DFT results

Task: estimate the SCAN0 result for Br6C4 (#12).
Answer: calculated Eg 5.39 eV